First-principles data

| formula | case | method | remark | r(Ge_attacked···Ge_leaving) [Å] | Ge(attacked)–N(molecule) distance [Å] | distance between the attacking molecule's nitrogen and the transferring hydrogen [Å] | leaving Ge–transferred H separation [Å] |
|---|---|---|---|---|---|---|---|
| amorphous GeSe | reaction Ge-Ge + NH3 → Ge-NH2 + H-Ge of one molecule with one Ge-Ge bond, at one 2.5 Å bond picked for a low transition state and for a low product, with the attacked Ge bonded to 3 Se and 1 Ge, and the leaving Ge to 4 Ge at angles of 82°, 107° and 112° to the bond, in the product | r²SCAN+rVV10 | a learned potential made the glass | 3.70 | 1.82 | 4.38 | 1.56 |